Simulation summary

niobium subcarbide (P3̄m1, No. 164) / LAK / volume per atom 14.5 Å3/atom